Simulation summary

[DFT (LDA)] BrClH2K4 (P2/m, monoclinic) (remark: doubtful: it includes the strain energy of another functional's geometry): formation enthalpy = -1.15 eV per atom
[MACE-MPA-0 (machine-learned potential)] BiS4Ta (I41/a, tetragonal): formation enthalpy = -0.48 eV per atom
[hybrid DFT (HSE06)] As2BaGe2Rh4Sr (Amm2, orthorhombic): formation enthalpy = -0.95 eV per atom
[DFT (r2SCAN)] FeMn2Pt9 (P-3m1, trigonal): formation enthalpy = -0.45 eV per atom
[DFT (PBEsol)] La4SeS3Cl4 (Pm): formation enthalpy = -2.31 eV per atom
[DFT (LDA)] O2RbSb (C2/c, monoclinic) (remark: doubtful: it relaxed to a cell whose proportions differ from the given one's by over 8%): formation enthalpy = -1.58 eV per atom
[rMS-RPBEl] AsCu5 (Cmmm, orthorhombic) (remark: doubtful: it includes the strain energy of another functional's geometry): formation enthalpy = 0.00 eV per atom
[DFT (r2SCAN)] PdSi2Zr (R-3m, rhombohedral): formation enthalpy = -0.63 eV per atom